PBEsol run on Ge6 Pb1 Si5 (P3m1) finished: cell volume per atom = 22.6 Å³/atom